According to DFT-PBEsol, a (001) slab of beta-FeB (7.9 Å thick film) has a mean nearest-neighbor separation of 1.910 Å, a height difference between the highest and lowest nuclei in the film of 6.939 Å and a minimum atomic pair distance r_min of 1.679 Å.
According to optPBE-vdW, CuMnNiGeO6 [R3] (remark: not the ground state) has a total magnetic moment per atom of 0.49 Bohr magnetons per atom.
At the DFT-PBEsol level, a neutral Mo vacancy in W3Mo2GeSi9 [Fmm2] (45-atom cell, from the pure elements) shows an E_f of 3.59 eV.
According to DFT-PBEsol, the (10-10) surface of Ti2RuAl3 [P63/mmc] (13.2 Å film) has a mean density of states in a window of roughly ±0.2 eV centred on EF of 1.100 states/eV per atom.
At the PET-OMAD-S (machine-learned potential) level, SrRhSn [P4/nmm] shows a bulk modulus K of 47 GPa.
According to hybrid DFT (HSE06), a (001) slab of VNiGe [Pnma] (10.5 Å thick film) (remark: doubtful: it includes the strain energy of another functional's geometry) has a surface energy γ of 2.20 J/m^2.
At the DFT (r2SCAN) level, Ca2RhPd3Ge4 [P-4m2] shows a mean density of states in a window of roughly ±0.4 eV centred on EF of 0.425 states/eV per atom.
At the r2SCAN+D3(BJ)-ATM level, Sc3Ir2Sn [P4/mmm] shows a mean density of states in a window of roughly ±0.2 eV centred on EF of 0.366 states/eV per atom.
At the DFT-PBEsol level, Au2Rh2Ge2Se7S [Cm] shows a volume of 20.9 Å³/atom.
At the hybrid DFT (HSE06) level, NaAcPb2Se4 [I-4m2] shows a formation enthalpy of -1.27 eV/atom.
At the optPBE-vdW level, Cd5HgS3TeSe2 [Cm] (remark: doubtful: it includes the strain energy of another functional's geometry) shows a formation enthalpy of -0.52 eV/atom.
According to LDA (VWN), KNaMnH6 [F-43m] has an electron band mass of 2.23 m₀.
According to DFT-PBEsol, a (10-10) slab of VGaO3 [P6_3/mmc] (8.2 Å thick film) has a mean density of states in a window of roughly ±0.2 eV centred on EF of 0.426 states/eV per atom, a spin polarization near the Fermi level of 98.69 % and a largest local spin magnetic moment μ_spin of 1.607 μB.
According to DFT (r2SCAN), neutral gallium on the palladium site in CaRuPd2Ga4 [R-3m] (relative to the pure elements, supercell of 32 atoms) has an E_f of 0.83 eV.
At the r2SCAN+SOC level, a (001) slab of HfTi2V2N5 [I4/mmm] (10.6 Å thick film) shows a mean density of states in a window of roughly ±0.2 eV centred on EF of 0.603 states/eV per atom.
At the DFT (r2SCAN) level, Hf6CN2 [P-31m] shows a mean density of states in a window of roughly ±0.4 eV centred on EF of 0.637 states/eV per atom.
At the PET-OMAD-S (machine-learned potential) level, neutral titanium on the silicon site (next to 2 Si, 4 Ta and 2 V) in TiTa2VSi8 [C2] (relative to the pure elements, supercell of 36 atoms) shows an E_f of -0.10 eV.
According to DFT (r2SCAN), CaRh3Sn2 [P6mm] has an a-axis lattice constant of 5.782 Å and a unit-cell parameter c of 4.126 Å.
According to hybrid DFT (HSE06), a (110) slab of Fe5Co3Pd2 [P4/mmm] (7.7 Å thick film) has a total magnetic moment per atom of 2.20 Bohr magnetons per atom.
According to DFT (r2SCAN), the (100) surface of Mn2Ga5 [P4/mbm] (13.0 Å film) has a total magnetic moment per atom of 0.77 Bohr magnetons per atom.
According to hybrid DFT (HSE06), a neutral arsenic self-interstitial in Ca8As5P [I-4] (relative to the pure elements, supercell of 28 atoms) (remark: doubtful: it includes the strain energy of another functional's geometry) has an E_f of -0.26 eV.
According to r2SCAN-L, Cs3Cd3SCl5Br3 [Cm] (middle pair) has a calculated largest energy gap near the Fermi level of 0.683 eV and a calculated occupied-unoccupied gap of 0.683 eV.
According to DFT (r2SCAN), a (110) slab of Pt3Au [P4/mmm] (5.9 Å thick film) has a surface energy γ of 1.81 J/m^2.
At the MS-PBEl level, MoWIr2Rh6Ni6 [I-42m] (remark: doubtful: it includes the strain energy of another functional's geometry) shows a formation enthalpy of 0.00 eV/atom.
Experiment gives undoped Na2ZnSn2S6 (orthorhombic, Fdd2) a band gap of 2.71 eV. According to r2SCAN+rVV10, a mercury atom occupying a sodium lattice site in Na2ZnSn2S6 [Fdd2] (site fraction 1/8) has a calculated largest energy gap near the Fermi level of 1.210 eV and a calculated occupied-unoccupied gap of 0.217 eV.
At the r2SCAN+D4 level, Cd substituting for Al (3-fold site) in Ga2AlN2As [P3m1] (1 in 6) shows a mean density of states in a window of roughly ±0.4 eV centred on EF of 0.070 states/eV per atom.
At the PBEsol+DMFT level, a (001) slab of Nb2Co7 [C2/m] (17.5 Å thick film) shows a largest paramagnetic-state d-shell local moment at long times of 0.746 μB, a largest instantaneous d-shell magnetic moment of 1.776 μB and a quasiparticle mass enhancement 1/Z of 1.746.
At the r2SCAN-L level, NaTlS2 [C2/m] shows a volume of 22.1 Å³/atom.
According to TM, TaIr8Al27 [R3m] (two solute atoms far from each other) has a mean density of states in a window of roughly ±0.4 eV centred on EF of 0.205 states/eV per atom.
According to DFT (r2SCAN), CrCo3S4 [P-43m] has a volume of 16.4 Å³/atom.
At the DFT-PBEsol level, La9In3C2 [P-3m1] shows a mean density of states in a window of roughly ±0.4 eV centred on EF of 0.847 states/eV per atom.
At the HISS level, the neutral sulfur vacancy (next to 3 Sc and 3 Zr) in Sc2ZrS3 [P6_3/mmc] (36-atom supercell) shows a mean density of states in a window of roughly ±0.4 eV centred on EF of 0.357 states/eV per atom.